Computed values

wurtzite Al$_{0.75}$Sc$_{0.25}$N doped with Zn on 12.5% of cation sites and charge-compensated by vacancies on 4.17% of the N sites, zero stress, single Al$_{30}$Sc$_{12}$Zn$_6$N$_{46}$ SQS, homogeneous polarization switching via the nonpolar h-BN-like phase / PBEsol / P$_{sp}$ (half the switching charge along c): 100.4 μC/cm²
wurtzite polymorph of AlN, (0001) epitaxial film, biaxial strain of +2%, spatially uniform P reversal passing through hexagonal BN-like layers / r2SCAN+rVV10 / P$_{sp}$ (half the switching charge along c): 125.6 μC/cm² / average anion displacement relative to the cations: 1.108 Å / effective charge per anion over the polarisation reversal path: -3.02 e